First-principles data

A Fe-for-Ti substitution (Fe_Ti) in anatase titania (I4₁/amd, #141) (charge -2, spin 2, about D2d symmetry, nucleus: Ti with 6 O at 1.83 to 2.00 Å, 3.75 Å from the atom with the most spin, mean of 4 alike) was studied in PBEsol on HSE06 geometries (remark: hardly checked against measurements for such a metal), where its ⁴⁷Ti isotropic hyperfine coupling constant equals -0.77 MHz and its A_dip(⁴⁷Ti) (A∥ = A_iso + 2A_dip) equals 0.25 MHz.